Computed values

We ran r²SCAN on HfZrN in P3m1, trigonal and found that its bulk modulus B is 163 GPa.